{"compound": "Mn2InSbO6", "space_group": "P1", "method": "r2SCAN+U", "computed least direct gap [eV]": 1.11}
{"compound": "MgZn2In3Al4SnSbN12", "space_group": "P1", "method": "r²SCAN", "computed least direct gap [eV]": 1.45}
{"compound": "Gd5Ru2O12", "space_group": "C2/m", "method": "HSE", "computed least direct gap [eV]": 2.11}
{"compound": "Hg3(BF4)2F4", "space_group": "R-3", "method": "HSE06+D3", "computed least direct gap [eV]": 4.10, "computed band gap with spin-orbit coupling [eV]": 3.61, "density [g/cm³]": 6.09, "energy above competing phases [meV/atom]": 5}